Simulation summary

We ran DFT-r2SCAN on C14H12N2S4 (P-1) (remark: doubtful) and found that its CBM effective mass is 2.19 m0.

We ran DFT-r2SCAN on ScAl2Ga2N5 (C2, #5) and found that its CBM effective mass is 0.50 m0.

When MgCdS2 (P3m1, #156) (+1% (10-10) biaxial strain) is calculated with DFT (LDA), the CBM effective mass is 0.18 m0.

We ran DFT-r2SCAN on BaSrCa2Bi2O (I4mm) (on the lattice of BaSrCa2Sb2O) and found that its CBM effective mass is 0.18 m0.